DFT results

1. a-SiO2 with a surface OH coverage of 4.1 per nm², MoCl5 adsorbed on a full inhibitor layer of benzotriazole (bound by benzotriazole + OH* → C6H4N3* + H2O; 2.1 per nm²), surface cell area 1.45 nm², p = 10 Pa: transition-state theory on optB88-vdW//r2SCAN+rVV10 (remark: not checked against measurements; one patch of a glass that a learned potential made; the slab has a lower form; with estimated vibrations) log₁₀ of the equilibrium fractional surface coverage of the undissociated molecule at 400 °C, reactions excluded -5.7
2. interstitial H in amorphous InGaZnO4 of low density (4.75 g/cm³), mean over sites: HSE06 (relaxed in HSE06) (remark: a learned potential made the glass; not checked against measurements; the RPA puts such levels lower in energy) position of the (+1/-1) defect level below the bottom of the conduction band (hydride centres only in the -1 state) -0.54 eV